Computed values

Calculations on AuCa<sub>2</sub>O<sub>2</sub>Br (R-3m) ((0001)-plane biaxial strain: -4.5%) with DFT (r2SCAN) yield an E<sub>strain</sub> of 34.55 meV per atom and a ⟨σ<sub>∥</sub>⟩ (tension positive) of -6.501 GPa.

Calculations on SnPb<sub>3</sub>S<sub>4</sub> (R-3m) ((0001)-plane biaxial strain: +2.4%) with DFT (LDA) yield an E<sub>strain</sub> of 7.853 meV per atom and a ⟨σ<sub>∥</sub>⟩ (tension positive) of 2.123 GPa.

With DFT-PBEsol, we obtain for alpha-Zr<sub>2</sub>N<sub>2</sub>S (ε = -2.4% along [0001], all other strain components zero) an E<sub>strain</sub> of 7.001 meV per atom and a σ<sub>uniaxial</sub> (tensile > 0) of -6.585 GPa.

Calculations on CdCa<sub>4</sub>Ba (P4/mmm) ((001)-plane biaxial strain: -3%) with r²SCAN+D3(BJ)+SOC (remark: doubtful) yield an E<sub>strain</sub> of 5.460 meV per atom.

Calculations on Mg3BN3 (P63/mmc) (+1.5% biaxial strain in the (0001) plane) with rev-vdW-DF2 yield an E<sub>strain</sub> of 3.689 meV per atom and a ⟨σ<sub>∥</sub>⟩ (tension positive) of 2.955 GPa.

With DFT-PBEsol, we obtain for BaMgBiF (P4/nmm) (+1% biaxial strain in the (001) plane) an E<sub>strain</sub> of 1.029 meV per atom and a ⟨σ<sub>∥</sub>⟩ (tension positive) of 0.625 GPa.

With DFT (r2SCAN), we obtain for RuTaAs (F-43m) ((111) plane strained biaxially by +3%, remaining dimensions unchanged) an E<sub>strain</sub> of 42.02 meV per atom and a ⟨σ<sub>∥</sub>⟩ (tension positive) of 12.12 GPa.

With DFT (r2SCAN), we obtain for IrSbP (P2<sub>1</sub>/c) ((001)-plane biaxial strain: +3%) an E<sub>strain</sub> of 37.33 meV per atom and a ⟨σ<sub>∥</sub>⟩ (tension positive) of 10.04 GPa.

With DFT (LDA), we obtain for Hg<sub>3</sub>SSe<sub>2</sub> (P3m1) (uniaxially strained by -0.8% along [11-20]) an E<sub>strain</sub> of 0.184 meV per atom and a σ<sub>uniaxial</sub> (tensile > 0) of -0.299 GPa.

With Stillinger-Weber (force field), we obtain for 4H-ZnS (uniaxially strained by +0.5% along [0001]) an E<sub>strain</sub> of 0.092 meV per atom and a σ<sub>uniaxial</sub> (tensile > 0) of 0.321 GPa.

With DFT-PBEsol, we obtain for Zn<sub>2</sub>BeMgTe<sub>4</sub> (R3m) ((10-10) plane strained biaxially by -2.4%, remaining dimensions unchanged) an E<sub>strain</sub> of 12.05 meV per atom and a ⟨σ<sub>∥</sub>⟩ (tension positive) of -3.057 GPa.

Calculations on CsHF (C2/m) (uniaxially strained by -1.5% along [100]) with PET-OMAD-S (machine-learned potential) yield an E<sub>strain</sub> of 0.630 meV per atom and a σ<sub>uniaxial</sub> (tensile > 0) of -0.619 GPa.